Computed values

Formula & Space group & Functional & Mean atomic volume [Å^3/atom] \\
\hline
ScFe$_{2}$MgN$_{3}$ & Cm & r²SCAN & 11 \\
Zn$_{2}$OS & I$\bar{4}$2d & r2SCAN+rVV10 & 15 \\